Computed values

thermal ALD of TaN on N-terminated ε-TaN(10-11) from TaCl5, then (CH3)2NNH2, doses: 10 Pa for 2 s then 100 Pa for 10 s, with 5 s purges
functional: a mean-field microkinetic model on optB88-vdW//rev-vdW-DF2 (worse than guessing on published processes)
remark: this model missed its lab check; the model lacks some of a nitride's states, so a lack of growth may be false; saturation is unsure, as dense layers rebuild the surface; no growth of TaN, with solid C favoured; that may be false, as this functional puts deposition too far uphill; not yet steady
net N growth per cycle (200 °C): 0.00 atoms/nm²
net Ta growth per cycle (200 °C): 0.00 atoms/nm²